Calculated properties

When Hg1 In4 P4 S1 (R3m) is calculated with DFT-HSE06, the calculated Eg (direct) is 1.13 eV, the calculated Eg (with SOC) is 1.08 eV, the density is 5.26 g cm⁻³ and the energy above the convex hull of competing phases is 6 meV/atom.
When Ge1 Na2 O5 Ti1 (P4/nmm) is calculated with DFT-HSE06, the calculated Eg (direct) is 5.51 eV and the calculated Eg (with SOC) is 5.33 eV.
We ran r2SCAN+rVV10 on Al2 Ca1 O4 (P2_1/m) and found that its incompressibility is 173 GPa.
When Nb2 Ru3 Zn1 (P-3m1) is calculated with DFT-r2SCAN, the density is 10.28 g cm⁻³, the energy above the convex hull of competing phases is -62 meV/atom, the cohesive energy Ec is 5.95 eV per atom and the N(EF) is 0.18 per eV per atom.
We ran DFT-r2SCAN on the (211) surface of Nb13In3 (Fm-3) and found that its γ_surf is 2.17 J/m².
We ran Meep, on r2SCAN on In6 La1 Ni3 (Pmmn) and found that its contrast for dense lines and spaces on the mask is 92.4 % and its mask's best-focus shift between two pitches is 14.7 nm.
We ran DFT-r2SCAN on F5 Rb1 Th1 (Pbcm) and found that its net spin moment is 0.00 Bohr magnetons per atom.
When Sr6ScAl(BO3)6 (R-3) is calculated with harmonic phonons in HSE06 (as a correction to r2SCAN's), the rms vibrational amplitude of strontium along a single axis at 298 K with the HSE06 hybrid functional is 0.082 Å and the Sr phonon band center from HSE06 is 136 cm-1.
When the (10-1) surface of Ca2MnSnO6 (P21/c) is calculated with r2SCAN+U, the γ_surf is 1.43 J/m².
When TiFeAs (Pnma) is calculated with DFT-r2SCAN, the G-modulus is 79 GPa and the tensile modulus is 200 GPa.
We ran DFT-r2SCAN on Dy3 Te2 Tl1 (C2/m) and found that its G-modulus is 32 GPa and its tensile modulus is 82 GPa.
When Gd2Mo3O12 (phase not stated) is measured, the density is 4.58 g/cm³ (single crystal). We ran DFT-r2SCAN on monoclinic Gd2Mo3O12 and found that its density is 5.64 g cm⁻³, its energy above the convex hull of competing phases is -20 meV/atom and its cohesive energy Ec is 6.17 eV per atom.
We ran DFT-r2SCAN on Ga1 In1 Mg1 Te4 (I-4) and found that its net spin moment is 0.00 Bohr magnetons per atom.
When Sc2 Y1 (R-3m) is calculated with r2SCAN, intrinsic part, bands filled at 300 K (remark: without its moments), the σSH (r2SCAN, spin ∥ spin current) is 33 ħ/e S/cm and the r2SCAN SHC is 132 ħ/e S/cm.
We ran DFT-r2SCAN on Ag1 Cu1 Ga1 In1 Te4 (I-4) and found that its density is 5.90 g cm⁻³, its energy above the convex hull of competing phases is 6 meV/atom and its cohesive energy Ec is 2.99 eV per atom.
When a (101) slab of Bi1 K2 Sn1 (P2_1/m) is calculated with DFT-r2SCAN, the γ_surf is 0.27 J/m².
We ran Eliashberg theory (on r2SCAN's linear response, with PBEsol's spin-orbit correction) on Au1 Bi2 Zr6 (P-62m) and found that its r2SCAN electronic specific heat coefficient γ, including any spin-orbit correction is 17.09 mJ/(mol K²), its Tc (anisotropic Eliashberg, r2SCAN, any SOC correction included) is 0.0 K, its total EPC strength is 0.33, its isotropic Migdal–Eliashberg critical temperature is 0.0 K, its product λ⟨ω²⟩ of EPC constant and mean square phonon frequency in r2SCAN, with any SOC correction is 84 meV² and its ω_log (r2SCAN, with any SOC correction) is 13.8 meV.
We ran DFT-r2SCAN on Cs2CdSnO4 (I-4) and found that its incompressibility is 46 GPa.
When Al14 Mg3 O24 (Cm) is calculated with DFT-HSE06, the calculated band gap is 6.44 eV.
We ran r2SCAN+rVV10 on a (0001) slab of Bi2 Sr2 Te5 (P-3m1) and found that its γ_surf is 0.15 J/m².
When C1 N2 O2 Y2 (P-3m1) is calculated with DFT-HSE06, the calculated band gap is 5.21 eV.
We ran DFT-r2SCAN on a (100) slab of Cs1 F2 O2 P1 (Pnma) and found that its γ_surf is 0.15 J/m².
When N4 Y1 Zr4 (C2/m) (spin-orbit: if heavy) is calculated with anisotropic Eliashberg theory in r2SCAN, the Tc (anisotropic Eliashberg, r2SCAN, any SOC correction included) is 8.6 K.
We ran HSE06, with r2SCAN's spin-orbit correction on BaS2 (C2/c) and found that its calculated energy gap of the photodiode's absorbing layer is 2.70 eV.